First-principles data

diamond cubic Si [Fd-3m], interstitial Rh, charge 0, spin 1/2, about C2v symmetry, nucleus: Si with 4 Si at 2.34 to 2.36 Å, 4.84 Å from the atom with the most spin, mean of 2 alike by r2SCAN on HSE06 geometries (remark: sensitive to the k-mesh; the isotropic part lacks core polarization) => ²⁹Si isotropic hyperfine coupling constant 3.85 MHz, anisotropic HF interaction constant b for ²⁹Si (defined by A∥ = a + 2b) 0.22 MHz